First-principles data

Calculations on tetragonal La3Si2N3O4 (I-4m2) with PET-OMAD-S (machine-learned potential) yield a bulk modulus of 144 GPa.

With GGA-PBEsol, we obtain for Sn2SSe (R-3m) a volume per atom of 24.9 Å³ per atom.

Calculations on trigonal ordered ZrSe0.5Te1.5 (P3m1) with PET-OMat-S (machine-learned potential) (remark: doubtful: it includes the strain energy of another functional's geometry) yield a ΔHf of -0.89 eV/atom.

With GGA-PBEsol, we obtain for a free-standing 2D crystal of niobium tin sulfide NbSnS4 a workfunction of 5.69 eV.

With WC, we obtain for monoclinic niobium vanadium oxide Nb3VO8 (C2/m) a ΔHf of -2.74 eV/atom.

Calculations on monoclinic ordered W0.5Mo0.5O3 (P21) with GGA-PBEsol yield a ΔHf of -2.09 eV/atom.

With rSCAN, we obtain for a free-standing 2D crystal of vanadium tin sulfide VSn3S8 (+3% equibiaxial in-plane strain) (remark: doubtful: the cells may be in different spin or electronic states, so their differences needn't come from the stated change) a density of electronic states g(E) within roughly 0.2 eV on either side of the Fermi level of 0.355 states/eV per atom, a spin polarization near the Fermi level of 97.82 % and a largest local magnetic moment (spin contribution) of 1.029 Bohr magnetons.

With GGA-PBEsol, we obtain for monoclinic Al3AgSn intermetallic (Cm) (under 10 GPa pressure) a volume per atom of 16.7 Å³ per atom.

Calculations on trigonal ordered Ga0.5Al0.5N (P3m1) (ordered, space group P3m1, 25% unlike pairs) with HSE06@PBE yield a calculated electronic band gap of 4.10 eV.

With WC, we obtain for a free-standing 2D crystal of PbSe (lead(II) selenide) an average two-dimensional elastic modulus E2D of 53.38 N/m.

With GGA-PBE, we obtain for h-scandium mononitride a mass density of 3.622 g/cm³, a mean nearest-neighbor separation of 2.151 angstrom, a cell parameter a of 3.725 angstrom, a c of 4.500 angstrom and an average Sc-site bond length (4 nearest neighbors) of 2.175 angstrom. When ScN (B1, Fm-3m) is measured, the density is 4.21 g/cm³.

Calculations on trigonal thallium manganese cobalt bromide Tl2MnCoBr6 (P-3m1) (biaxially strained by +1.5% in the (0001) plane) with GGA-PBE yield a magnetic moment per atom of 0.79 μB per atom.